First-principles data

When a germanium substitutional on indium in InAl₂NP₂ (space group Imm2) (1 in every 5 substituted) is calculated with r2SCAN+rVV10, the calculated largest spacing between adjacent energy levels near the Fermi level is 0.967 eV and the calculated ε(lowest unoccupied) − ε(highest occupied) is 0.000 eV. When a neutral missing oxygen atom (site 1 of 4) in tavorite-type LiNiSO₄F (simulation box of 32 atoms) is calculated with r2SCAN, the calculated largest spacing between adjacent energy levels near the Fermi level is 2.376 eV and the calculated ε(lowest unoccupied) − ε(highest occupied) is 2.376 eV. We ran HSE06 on a neutral interstitial fluorine atom in Si₇CGe₆ (space group R3) (simulation box of 28 atoms) (remark: doubtful) and found that its calculated largest spacing between adjacent energy levels near the Fermi level is 0.991 eV, its total magnetic moment per cell is 0.000 Bohr magnetons and its maximum local spin moment is 0.000 Bohr magnetons. We ran PBEsol on an arsenic substitutional on sulfur (site 3 of 5) in Cd₅ZnS₅Te (space group Cm) (1 in every 15 substituted) and found that its calculated largest spacing between adjacent energy levels near the Fermi level is 0.450 eV and its calculated ε(lowest unoccupied) − ε(highest occupied) is 0.000 eV. We ran HSE06 on neutral antisite arsenic on the antimony sublattice in Ga₃As₂Sb (space group P-4m2) (simulation box of 24 atoms) and found that its calculated largest spacing between adjacent energy levels near the Fermi level is 0.769 eV and its calculated ε(lowest unoccupied) − ε(highest occupied) is 0.769 eV. When Sr₃Mn₂O₇ (space group I4/mmm) is calculated with PBE0 (remark: not the ground state), the calculated largest spacing between adjacent energy levels near the Fermi level is 1.565 eV, the calculated ε(lowest unoccupied) − ε(highest occupied) is 1.565 eV and the maximum local spin moment is 2.662 Bohr magnetons. We ran M11 on KZrSe₂F (space group P2₁/m) and found that its calculated largest spacing between adjacent energy levels near the Fermi level is 6.768 eV and its calculated ε(lowest unoccupied) − ε(highest occupied) is 6.768 eV. We ran LDA on a neutral P-on-N antisite in Al8NP7 (space group P-4m2) (64-atom cell) and found that its calculated largest spacing between adjacent energy levels near the Fermi level is 0.970 eV and its calculated ε(lowest unoccupied) − ε(highest occupied) is 0.970 eV.